- La2Lu2Ge2O (I4/mmm): HSE12s mean density of states in a window of roughly ±0.4 eV centred on EF 0.618 states/eV per atom
- rhombohedral CsK2Au3As2 (R-3m): PET-OMAD-S+D3(BJ) (machine-learned potential) B0 34 GPa
- orthorhombic LiMgIr4Sn4 (Pmm2), 1 + 1 superlattice: DFT (LDA) computed band-gap energy 0.00 eV
- monoclinic Ba3Ca3S5 (C2/m), 2 + 2 superlattice: DFT-r2SCAN mean density of states in a window of roughly ±0.4 eV centred on EF 0.334 states/eV per atom
- trigonal Y2Pt2NiPdIn2 (P3m1), 1 + 1 superlattice: DFT-HSE06 (remark: doubtful: it includes the strain energy of another functional's geometry) formation energy per atom -0.95 eV per atom
- hexagonal BaAuSi (P-6m2): r2SCAN+D3(BJ) (remark: doubtful: it includes the strain energy of another functional's geometry) formation energy per atom -0.64 eV per atom
- tetragonal Pd4CoNi (P4/nmm): EAM (force field) B0 183 GPa
- cubic TaMoMnGe (F-43m): DFT-PBEsol ρ 11.66 g/cc, mean nearest-neighbour distance 2.654 Å, a-axis lattice constant 6.130 Å, mean interatomic distance between tantalum and its 8 nearest neighbouring atoms 2.654 Å
- orthorhombic Ni2SnSb (Amm2): DFT-r2SCAN formation energy per atom -0.10 eV per atom
- monoclinic HfZrCSi (Pm): DFT-PBEsol mean density of states in a window of roughly ±0.4 eV centred on EF 0.333 states/eV per atom
- Y3Sc3Zn2N2 (R-3m), 1 + 1 superlattice: PET-MAD-S 1.6 (machine-learned potential) mean atomic volume 19.0 Å³/atom
- hexagonal Ir2GaSn (P-6m2): LDA (VWN) mean density of states in a window of roughly ±0.4 eV centred on EF 0.488 states/eV per atom
- orthorhombic SnGeSe4 (P2221), 2 + 2 superlattice: PBEsol+D3(BJ) (remark: doubtful) direction-averaged hole mass mh (harmonic mean) 0.452 mₑ
- hexagonal La2CoNi (P-6m2), 4 + 4 superlattice: MACE-MPA-0 (machine-learned potential) formation energy per atom -0.19 eV per atom
- orthorhombic TiWRu6Al4 (Pmma), 2 + 2 superlattice: DFT-r2SCAN formation energy per atom -0.69 eV per atom
- orthorhombic Fe4Co2MnNi (Pmmm), 1 + 1 superlattice: SevenNet-l3i5 (machine-learned potential) (remark: doubtful: it relaxed to a cell whose proportions differ from the given one's by over 8%) mean atomic volume 10.9 Å³/atom
- Fe2CoNi4W (P4/mmm), 1 + 1 superlattice: PBEsol+DMFT largest paramagnetic-state d-shell local moment at long times 2.154 Bohr magnetons, largest instantaneous d-shell magnetic moment 2.533 Bohr magnetons
- tetragonal La2Au8InAg (P-4m2), 1 + 1 superlattice: WC mean density of states in a window of roughly ±0.4 eV centred on EF 0.441 states/eV per atom
- orthorhombic Hf2Ti2In (Pmmm), 1 + 1 superlattice: DFT-r2SCAN mean density of states in a window of roughly ±0.4 eV centred on EF 1.081 states/eV per atom
- trigonal Au4In4BiSb (P-3m1), 1 + 1 superlattice: rMS-RPBEl mean density of states in a window of roughly ±0.4 eV centred on EF 0.405 states/eV per atom
- orthorhombic SrLaLiSTe2 (Cmcm): DFT-PBEsol formation energy per atom -1.62 eV per atom
- cubic LaYAg2 (Fm-3m): DFT-r2SCAN mean atomic volume 25.9 Å³/atom
- orthorhombic ScCoBC (Pmm2), 3 + 3 superlattice: DFT-r2SCAN mean atomic volume 11.1 Å³/atom
- trigonal TaTi (P-3m1), 4 + 4 superlattice: PET-MAD-S 1.6 (machine-learned potential) mean atomic volume 18.0 Å³/atom
- Ni2AsSe2, sheet, two layers, parallel, Se over As: r2SCAN+D3(BJ) computed band-gap energy 0.00 eV
- hexagonal KBaSb (P63/mmc): DFT-PBEsol mean atomic volume 37.4 Å³/atom
- trigonal CMo2 (P-3m1): MS2 (remark: doubtful: it includes the strain energy of another functional's geometry) formation energy per atom -0.01 eV per atom; vs expt.: CMo2 (phase not stated): formation enthalpy -10.9 kcal/mol (298 K)
- Rb2Al2BiAsH2 (Pc), 2 + 2 superlattice: TASK average electron effective mass 0.17 mₑ
- tetragonal NdPt2Ge2 (I4/mmm): DFT-r2SCAN (remark: doubtful: the cell isn't fully relaxed) mean density of states in a window of roughly ±0.4 eV centred on EF 1.037 states/eV per atom, spin polarisation of the electronic states near the Fermi level 41.48 %, highest spin moment of any atom 2.899 Bohr magnetons
- monoclinic Cd2Ti4SiC (P2/m), 1 + 1 superlattice: DFT-r2SCAN mean atomic volume 17.1 Å³/atom
- cubic LAO (Pm-3m): rSCAN median ħω of optical transitions 9.534 eV
- tetragonal ZrPtCuIn (P42/mmc): LDA (VWN) mean density of states in a window of roughly ±0.4 eV centred on EF 0.433 states/eV per atom